First-principles data

We ran SevenNet-0 (machine-learned potential) on Zr2Zn3In [Pmm2] and found that its volume is 18.8 Å³/atom.

We ran HSE06 hybrid DFT on manganese distannide (MnSn2) [No. 123] (remark: not the ground state) and found that its calculated band gap is 0.00 eV.

We ran r2SCAN meta-GGA on tetragonal zircon bismuth vanadate and found that its mean electronic relative permittivity is 5.332, its long-wavelength refractive index (mean over directions) is 2.309 and its birefringence (extraordinary less ordinary index) is 0.320. In the lab, BiVO4 (phase not stated) shows a refractive index of 2.45 (at 670 nm, mean index).

When NiAs-type CuSn (+1.5% shear, axes [0001] and [11-20]) is calculated with r2SCAN meta-GGA (remark: without LO-TO splitting), the top optical phonon is 230 cm-1.